First-principles data

compound, system, functional, remark, desorption energy E_des of the gas-phase product [eV]
a-Si3N4 slab terminated by NH2 (4.3 nm⁻²) and NH (4.3 nm⁻²), "reaction N-H* + Ni(dmap)2 → N-Ni(dmap)* + Hdmap (Ni(dmap)2 = bis(1-dimethylamino-2-propoxo)nickel), slab cell with a surface area of 2.33 nm²", ωB97M-V//r²SCAN+rVV10, not checked against measurements; a structure isn't fully relaxed; its edge-sharing tetrahedra may be unusually reactive; its electronic state is in doubt; one patch of a glass that a learned potential made; the slab has a lower form, 1.16